Task: estimate the r2SCAN result for a complex of a F dopant on a C site and a F interstitial in 4H-SiC (4H polytype, charge 0, on the C site with 4 Si at 1.89 Å).
Answer: Bader charge of Si (mean over 2 atoms 2.2 Å from the defect's centre, the 3rd highest in value of 3 sorts there) 2.66 e, Bader charge of one Si atom 2.2 Å from the defect center (2nd highest of 3 distinct values at that distance) 2.71 e, Si Bader charge Q_B (single atom, 2.2 Å from defect centre, max. value among 3 types there) 2.78 e, average Bader charge of 2 C atoms 3.0 Å from the defect center -2.76 e, average Bader charge of 4 C atoms 3.1 Å from the defect center -2.77 e and Bader effective charge of an individual Si atom at a distance of 3.2 Å from the defect center 2.71 e

Q: What does a collision-limit estimate on PBE0-D3(BJ) give for the gas-phase reaction SnMe3(vinyl) → SnMe3 + vinyl (remark: not checked against measurements)?
A: The upper bound on log10(k∞/s⁻¹) at 200 °C is -15.6, the upper bound on log10(k∞/s⁻¹) at 300 °C is -9.6 and the upper bound on log10(k∞/s⁻¹) at 400 °C is -5.4.

Task: estimate the r2SCAN result for an O atom (bonded to 2 In and 1 Ga at 1.87 to 2.22 Å) in amorphous mixed oxide of indium, gallium and zinc in the atomic proportions 10:1:1 (defect-free, quenched sample 1) (remark: such values missed their lab check; a learned potential made the glass).
Answer: ¹⁷O quadrupolar coupling constant C_Q 6.60 MHz and quadrupolar asymmetry parameter η_Q 0.37

Q: What does a collision-limit estimate on PBE0-D3(BJ) give for the gas-phase reaction [GaCl2(NMe2)]2 → 2 GaCl2(NMe2) (remark: not checked against measurements)?
A: The upper bound on log10(k∞/s⁻¹) at 200 °C is -4.9, the upper bound on log10(k∞/s⁻¹) at 300 °C is -0.5 and the upper bound on log10(k∞/s⁻¹) at 400 °C is 2.6.

Q: What does PBEsol ΔSCF on r2SCAN+rVV10 geometries give for a C atom (in CH3; bonded to 3 H, and to Si of the surface) of reacted AlHMe2 (split into CH3Al (on Co and Si), H (on Co and Si) and CH3 (on Si)) on bare CoSi₂(111) slab whose topmost trilayer is Si–Co–Si (coverage 0.91 per nm²) (remark: not checked against measurements; other products may be lower)?
A: The core-level C 1s binding-energy shift (relative to C bonded to 3 H and Al in gaseous AlHMe2, after adding the adsorbate-free surface's work function) is -1.22 eV.

Task: estimate the r2SCAN+rVV10 result for polar orthorhombic (space group No. 29) ZrO₂ co-substituted with Gd (6.25% of cation sites) and Ge (3.12% of cation sites) plus compensating O-site vacancies (1.56% of O sites) (stress-free, one quasi-random Zr29Gd2GeO63 cell).
Answer: mean Z* of Gd 4.08 e, mean Z* of Zr 5.35 e, mean Z* of Ge 3.97 e and mean Z* of O -2.65 e

Q: What does RPBE + transition-state theory with r2SCAN vibrations give for hexagonal TaSi₂ [P6₂22] (stoichiometric crystal) (remark: the same calculation in r2SCAN missed its lab check on diffusion in compounds; a lower path may exist)?
A: The activation energy for net-transport (non-tracer) diffusion of Si in the basal plane at 300 °C is 2.24 eV, the common logarithm of the basal-plane net-transport diffusivity (not the tracer value) of silicon in cm²/s at 100 °C is -32.2, the common logarithm of the basal-plane net-transport diffusivity (not the tracer value) of silicon in cm²/s at 300 °C is -21.6 and the common logarithm of the basal-plane net-transport diffusivity (not the tracer value) of silicon in cm²/s at 400 °C is -18.7.

Task: estimate the PBEsol result for anatase TiO₂ co-doped with 1 Nd and 1 Ta on Ti sites per 8 formula units (lowest arrangement found, stress-free, space group P1, the ideal anatase cell's axes a ≤ b) (remark: not checked against measurements; includes local shifts around the defects).
Answer: avg. Ti polar shift ∥ a 0.021 Å, average Ti polar off-centering along b 0.024 Å and average polar displacement of Ti along c 0.070 Å

Q: What does RPBE//rev-vdW-DF2 give for C₂H₅* → CH₃* + CH₂* on Co/Si-terminated CoSi(100)?
A: The E_a from the adsorbed reactant is 1.38 eV.

Q: What does optB88-vdW//rev-vdW-DF2 give for cyclo[C(CHCH3)CHCHCHCH] adsorbed on Ru/Si-terminated CsCl-type RuSi(110) (remark: the same calculation in rev-vdW-DF2 missed its lab check on binding energies)?
A: The adsorption free energy in the harmonic approximation at 200 °C and 10 Pa is -0.19 eV, the adsorption free energy in the harmonic approximation at 300 °C and 10 Pa is 0.10 eV and the adsorption free energy in the harmonic approximation at 400 °C and 10 Pa is 0.39 eV.

Task: estimate the r2SCAN ΔSCF on r2SCAN+rVV10 geometries result for an I atom (in HfI3; bonded to Hf) of reacted HfI4 (split into HfI3 (on Ir and O) and I (on Ir)) on Ir(111), with a quarter layer of O in fcc hollows (2×2) (coverage 0.98 per nm²) (remark: not checked against measurements; other products may be lower; a charge-transfer final state, so the main line may lie higher).
Answer: I 3d5/2 BE shift (after adding the work function of the surface without adsorbates, reference: I attached to Hf in HfI₄ vapor) -1.86 eV and final-state term of ΔBE(I 3d5/2) vs. I bonded to Hf in gas-phase HfI₄, after adding the work function Φ of the adsorbate-free surface -1.54 eV

Task: estimate the HSE06 + Boltzmann transport with a constant relaxation time result for cubic Li₂AgPb [F4̄3m] (r2SCAN structure) (remark: the same calculation in r2SCAN missed its lab check on Hall coefficients for a constant mean free path).
Answer: ordinary R_H (295 K, B → 0) 2.40 ×10⁻¹⁰ m³/C

Task: estimate the LAK ΔSCF on r2SCAN geometries result for an O atom (neighbours Ga at 1.82 Å (which has 4 O), Zn at 1.95 Å (4 O), In at 2.08 Å (5 O)) in a-InGaZnO₄ at a low density of 4.75 g/cm³ (defect-free, quenched sample 4) (remark: not checked against measurements; a learned potential made the glass).
Answer: oxygen 1s core-level binding energy minus its mean value in the film without defects 0.15 eV

Task: estimate the r2SCAN on r2SCAN+rVV10 geometries result for a C atom (in C3H9NSi; bonded to 3 H and N; one of 2 alike) of the adsorbed product of the step O-SiMe2(NMe2)* + H → O-SiMe(NMe2)* + CH4 (earlier: SiMe2(NMe2)2 binds at O-H and loses NMe2 as HNMe2) on α-cristobalite SiO2(101) with 4.9 single silanols per nm² (coverage 0.61 per nm²) (remark: the product may have lower forms).
Answer: Bader charge on C in the ground state 0.32 e, Bader charge on C in the core-hole state, including the charge of the hole -0.79 e, extra electrons in the adsorbate's Bader volumes with the core hole relative to the ground state (overestimate of charge transfer) 0.08 and initial-state C 1s CLS range over like atoms (max − min) 0.32 eV

Task: estimate the transition-state theory on HSE06-D3(BJ)//r2SCAN+rVV10 result for acetylacetone (enol) adsorbed on wz-CoO(0001) with 5.7 bridging OH nm⁻², as a model of the native oxide on cobalt (1.40 nm² cell) (remark: not checked against measurements).
Answer: Arrhenius desorption activation energy of the intact molecule at 250 °C 0.60 eV, log10[k_des,mol (s⁻¹)] at 150 °C 10.4, log10[k_des,mol (s⁻¹)] at 250 °C 11.8 and log10[k_des,mol (s⁻¹)] at 350 °C 12.7

Task: estimate the PBEsol result for polar orthorhombic ZrO₂ (space group Pca2_1) with 3.12% of the cations replaced by Al and 1.56% of the anions replaced by F (stress-free, one quasi-random Zr31AlO63F cell) (remark: not checked against measurements).
Answer: a-axis lattice parameter 5.261 Å, lattice constant b 5.040 Å and lattice constant c 5.068 Å